Computed values

Compound, Case, Functional, Remark, Energy relative to the polar o-phase (Pca2_1) [meV per formula unit]
antipolar orthorhombic (Pbca) ZrO2 co-doped with 12.5 cat.% Y and 6.25 cat.% W, "0 GPa, Zr26Y4W2O64 quasirandom supercell, single configuration", DFT (PBEsol), not checked against measurements, -5.3
Y/W co-doped tetragonal HfO2 (P42/nmc) with 12.5% Y and 6.25% W on the cation sites, "0 GPa, Hf26Y4W2O64 quasirandom supercell, single configuration", DFT (PBEsol), "the same calculation in r2SCAN+rVV10 missed its lab check; the tetragonal cell is distorted, and is tetragonal only on average", -1.4
Tb-doped antipolar orthorhombic Pbca HfO2 with 6.25% Tb on the cation sites and 1.56% charge-compensating O vacancies on the O sites, "0 GPa, Hf30Tb2O63 quasirandom supercell, single configuration", r2SCAN meta-GGA, not checked against measurements, -12.7
monoclinic (P21/c) HfO2 with Sr on 6.25% of the cation sites and Nb on 12.5% of the cation sites, "stress-free, one quasi-random Hf26Nb4Sr2O64 cell", DFT-LDA, not checked against measurements, -59.7
non-polar orthorhombic (Pbcn) ZrO2 with N on 3.12% of the anion sites and Cl on 3.12% of the anion sites, "stress-free, Zr32O60N2Cl2 cell", r2SCAN meta-GGA, not checked against measurements, 28.3
antipolar Pbca-Hf0.25Zr0.75O2 with 6.25% of the host cations replaced by titanium, "0 GPa, Zr23Hf7Ti2O64 quasirandom supercell, single configuration", HSE06 on r²SCAN+rVV10 geometries, not checked against measurements, -3.6
Mg/Ta co-doped tetragonal HfO2 (P42/nmc) with 3.12% Mg and 6.25% Ta on the cation sites, "0 GPa, Hf29Ta2MgO64 quasirandom supercell, single configuration", HSE06 on r²SCAN+rVV10 geometries, the same calculation in r2SCAN+rVV10 missed its lab check, 64.4
"tetragonal (P42/nmc) ZrO2 with Sr on 3.12% of the cation sites, compensating vacancies on 1.56% of the O sites and uncompensated vacancies on 3.12% of the O sites", "stress-free, one quasi-random Zr31SrO61 cell", DFT (PBEsol), the same calculation in r2SCAN+rVV10 missed its lab check; the tetragonal cell has distorted in this method, 4.5
antipolar orthorhombic (Pbca) HfO2 co-doped with 6.25 cat.% Al and 3.12 cat.% Mo, "0 GPa, Hf29Al2MoO64 quasirandom supercell, single configuration", HSE06 on r²SCAN+rVV10 geometries, not checked against measurements, 7.5
Ba/Ta co-doped tetragonal ZrO2 (P42/nmc) with 3.12% Ba and 6.25% Ta on the cation sites, "0 GPa, Zr29Ta2BaO64 quasirandom supercell, single configuration", DFT-LDA, the same calculation in r2SCAN+rVV10 missed its lab check, 2.4
"Hf0.5Zr0.5O2 with the monoclinic P21/c structure, K acceptors on 6.25% of the cation sublattice, O-site vacancies (4.69%) providing charge compensation", "0 GPa, Hf15Zr15K2O61 quasirandom supercell, single configuration", HSE06 on r²SCAN+rVV10 geometries, not checked against measurements; a more distorted form of the stress-free polar phase is lower, -52.9
tetragonal (P42/nmc) Hf0.25Zr0.75O2 with Ti on 3.12% of the cation sites, "stress-free, one quasi-random Zr24Hf7TiO64 cell", r2SCAN meta-GGA, the same calculation in r2SCAN+rVV10 missed its lab check, 35.6
europium-doped tetragonal Hf0.5Zr0.5O2 (space group P42/nmc) with Eu on 12.5% of its cation sites and compensating vacancies on 3.12% of its O sites, "0 GPa, Hf14Zr14Eu4O62 quasirandom supercell, single configuration", r2SCAN meta-GGA, "the same calculation in r2SCAN+rVV10 missed its lab check; the tetragonal cell is distorted, and is tetragonal only on average; nearer to cubic than to tetragonal", -19.2
"monoclinic ZrO2, space group P21/c, with Sc on 6.25% and Mo on 3.12% of cation sites", "0 GPa, Zr29Sc2MoO64 quasirandom supercell, single configuration", DFT-LDA, not checked against measurements, -38.8
non-polar orthorhombic (Pbcn) Hf0.5Zr0.5O2 with Ba on 6.25% of the cation sites and W on 6.25% of the cation sites, "stress-free, one quasi-random Hf14Zr14Ba2W2O64 cell", r2SCAN meta-GGA, not checked against measurements, -4.3
"HfO2, antipolar o-phase (Pbca), Sr on 3.12% of cation sites, 1.56% of O sites vacant for charge compensation and another 3.12% of O sites vacant without compensation", "0 GPa, Hf31SrO61 quasirandom supercell, single configuration", DFT-LDA, not checked against measurements, -12.7
antipolar orthorhombic Hf0.5Zr0.5O2 (Pbca) with 12.5% of the cations replaced by Y and 6.25% of the anions by F, "0 GPa, Hf14Zr14Y4O60F4 quasirandom supercell, single configuration", DFT (PBEsol), not checked against measurements, -9.6
"monoclinic ZrO2, space group P21/c, with Ca on 6.25% and W on 6.25% of cation sites", "0 GPa, Zr28Ca2W2O64 quasirandom supercell, single configuration", HSE06 on r²SCAN+rVV10 geometries, not checked against measurements, -48.5
"ZrO2, antipolar o-phase (Pbca), Ca on 3.12% of cation sites, 1.56% of O sites vacant for charge compensation and another 3.12% of O sites vacant without compensation", "0 GPa, Zr31CaO61 quasirandom supercell, single configuration", DFT (PBEsol), not checked against measurements, -9.5
lanthanum-doped tetragonal Hf0.25Zr0.75O2 (space group P42/nmc) with La on 6.25% of its cation sites and compensating vacancies on 1.56% of its O sites, "0 GPa, Zr23Hf7La2O63 quasirandom supercell, single configuration", r²SCAN+rVV10, this method missed its lab check, 10.9
antipolar orthorhombic (Pbca) Hf0.75Zr0.25O2 with Y on 12.5% of the cation sites and compensating vacancies on 3.12% of the O sites, "stress-free, one quasi-random Hf21Zr7Y4O62 cell", r²SCAN+rVV10, not checked against measurements, -3.2
antipolar orthorhombic (Pbca) Hf0.5Zr0.5O2 with Al on 6.25% of the cation sites and F on 3.12% of the anion sites, "stress-free, one quasi-random Hf15Zr15Al2O62F2 cell", HSE06 on r²SCAN+rVV10 geometries, not checked against measurements, 10.3
Ag-doped antipolar orthorhombic Pbca Hf0.5Zr0.5O2 with 6.25% Ag on the cation sites and 4.69% charge-compensating O vacancies on the O sites, "0 GPa, Hf15Zr15Ag2O61 quasirandom supercell, single configuration", HSE06 on r²SCAN+rVV10 geometries, not checked against measurements, -6.8
"tetragonal (P42/nmc) HfO2 with Gd on 12.5% of the cation sites, Si on 6.25% of the cation sites and compensating vacancies on 3.12% of the O sites", "stress-free, one quasi-random Hf26Gd4Si2O62 cell", DFT-LDA, "the same calculation in r2SCAN+rVV10 missed its lab check; the polar phase is strongly distorted; the tetragonal cell is distorted, and is tetragonal only on average", -73.6
monoclinic (P21/c) HfO2 with Sc on 3.12% of the cation sites and V on 3.12% of the cation sites, "stress-free, one quasi-random Hf30ScVO64 cell", DFT-LDA, not checked against measurements, -50.3
"C-substituted t-phase Hf0.5Zr0.5O2 (space group P42/nmc), 1.56% of anion sites C, 1.56% of O sites vacant for charge compensation", "0 GPa, Hf16Zr16CO62 quasirandom supercell, single configuration", r2SCAN meta-GGA, the same calculation in r2SCAN+rVV10 missed its lab check, 28.9